DFT results

In3P2As (Pmm2) was studied in GFN1-xTB (tight binding), where its compression modulus equals 62 GPa.